compound  method  remark  result
YFeO3(100) with a CoSi2(110) overlayer  r²SCAN+rVV10  this method failed a lab check: work of separation  separation work 2.14 J m-2
SnO(001) with a GaSb(100) overlayer  r²SCAN+rVV10  -  separation work 0.25 J m-2; minimum interfacial distance 2.96 Å; interfacial dipole 0.45 eV
t-HfO2(001) with a TaB(010) overlayer  r²SCAN+rVV10  this method failed a lab check: work of separation  separation work 3.03 J m-2
interface between In(101) and B-terminated AlB2(10−14)  r²SCAN+rVV10  -  ideal work of separation (W_sep) 1.54 J m-2; adhesion work (no more than twice the surface energy of the metal) 1.03 J m-2; contact angle θ 0 deg; interfacial distance 1.91 Å